DFT results

| Formula | Case | Theory | Result |
|---|---|---|---|
| Al-substituted m-phase ZrO₂ (P21/c), cation-site fraction 12.5%, compensating vacancies on 3.12% of the O sites, dopants clustered on neighbouring sites | Zr₂₈Al₄O₆₂ supercell, cell shape and volume relaxed to zero stress | r²SCAN+rVV10 | effective coordination number of aluminum 5.1; mean bond length at Al sites 1.908 Å; effective coordination number of zirconium 6.5; mean bond length at Zr sites 2.130 Å; effective coordination number of oxygen 3.3; mean bond length at O sites 2.099 Å |
| layered-hexagonal Al₀.₇₅Sc₀.₂₅N (constrained flat) with O at a 6.25% anion-site fraction and cation vacancies at a 2.08% cation-site fraction for charge balance | film constrained in plane to the (0001) net of the wurtzite phase, equibiaxial strain -3%, alloy modeled by one Al₃₅Sc₁₂N₄₅O₃ SQS | r²SCAN+rVV10 | effective coordination number of aluminum 3.1; mean bond length at Al sites 1.772 Å; effective coordination number of scandium 4.0; mean bond length at Sc sites 1.986 Å; effective coordination number of nitrogen 3.1; mean bond length at N sites 1.808 Å |
| B3 (zinc blende) Al₀.₆₇Sc₀.₃₃N substitutionally doped with 4.17 cation% Hf and 4.17 anion% C | 0 GPa, Al₃₀Sc₁₆Hf₂C₂N₄₆ quasirandom supercell, single configuration | r²SCAN+rVV10 | effective coordination number of aluminum 4.0; mean bond length at Al sites 1.920 Å; effective coordination number of scandium 4.0; mean bond length at Sc sites 2.079 Å; effective coordination number of hafnium 4.0; mean bond length at Hf sites 2.049 Å |
| AlN with dual cation substitution by In (16.7%) and La (16.7%) in the layered-hexagonal (h-BN-type) phase, layers held planar | 0 GPa, Al₃₂In₈La₈N₄₈ quasirandom supercell, single configuration | r²SCAN+rVV10 | effective coordination number of aluminum 3.9; mean bond length at Al sites 1.936 Å; effective coordination number of indium 4.2; mean bond length at In sites 2.178 Å; effective coordination number of lanthanum 4.4; mean bond length at La sites 2.357 Å |